Calculations on MoTiSe2Te2 (P2/m, monoclinic) with r²SCAN+rVV10 yield a formation energy of -0.6 eV per atom. Calculations on Li4AgCl5 (R3m, rhombohedral) (+2% strain along [1-100], no Poisson relaxation) with optB88-vdW yield a computed band gap of 2.7 eV.